Task: estimate the r2SCAN result for Ti3WO8 [Immm].
Answer: calculated band gap Eg 0.00 eV